Simulation summary

Bi<sub>2</sub>CN<sub>2</sub>O<sub>2</sub> in P-3m1, (10-10)-plane biaxial strain: +2.4% / DD-PBE0 / calculated bandgap: 2.85 eV
WRh in Pmma / DFT-HSE06 / V/N: 14.4 Å^3/atom
Fr3RbCu4 in Pmmm / DFT-HSE06 / enthalpy of formation: 0.47 eV per atom
Nb<sub>4</sub>Ti in I4/m / SCAN / N(E) within ~0.2 eV of E<sub>F</sub>: 1.507 states/eV per atom
C9H6CrO3 in P21/m, at 1 GPa / TASK (remark: doubtful) / effective mass of electrons: 3.20 m_0
C<sub>31</sub>H<sub>19</sub>N<sub>3</sub> in Cc, (001)-plane biaxial strain: -1% / rVV10 / effective mass of electrons: 6.67 m_0
RhTi<sub>2</sub> in I4/mmm, -1.5% strain applied along the [001] axis / DFT (LDA) / N(E) within ~0.2 eV of E<sub>F</sub>: 0.520 states/eV per atom / mean Fermi speed: 3.862 10⁵ m/s
chalcopyrite copper aluminum diselenide in I-42d, +1% strain applied along the [001] axis / DFT-HSE06 / calculated bandgap: 2.30 eV [observed: unstrained CuAlSe2 (I-42d): band gap = 2.67 eV (direct)]
Cr<sub>2</sub>Mo<sub>3</sub> in P4/mmm / PET-OMat-S (machine-learned potential) / G<sub>H</sub>: 103.8 GPa / aggregate Young's modulus Y (VRH): 271.6 GPa / elastic tensor component C<sub>11</sub>: 418.9 GPa / elastic tensor component C<sub>12</sub>: 140.0 GPa / elastic tensor component C<sub>13</sub>: 144.4 GPa / elastic tensor component C<sub>33</sub>: 422.4 GPa
Cr<sub>3</sub>Se<sub>4</sub> in R-3 / DFT-r2SCAN / a: 9.303 angstrom / c lattice constant: 10.63 angstrom / volumetric mass density: 5.898 g/cm^3 / average nearest-neighbor distance ⟨d<sub>NN</sub>⟩: 2.404 angstrom [observed: Cr3Se4 (monoclinic, NiAs-related, C2/m): density = 5.818 g/cm³ (X-ray density, X-ray diffraction)]
CdHgS<sub>5</sub>Zn<sub>3</sub> in R3m / DFT-PBEsol / V/N: 21.5 Å^3/atom
nickel(II) oxide in Fm-3m, (001)-layered antiferromagnetic order / DFT-r2SCAN (remark: doubtful: it includes the strain energy of another functional's geometry) / energy with respect to the ferromagnetically initialized state: 57.04 meV per Ni atom